Calculated properties

With GGA-PBE, we obtain for CrNbS4 (space group #65) (magnetic ordering: ferromagnetic) a density of states within about 0.4 eV of the Fermi energy of 0.475 states/eV per atom, a DOS spin polarization near E_F of 35.01 % and a highest spin moment of any atom of 2.197 μ_B.
With PBE+U, we obtain for EuPt2Se3 (space group P41212) a highest spin moment of any atom of 6.750 μ_B.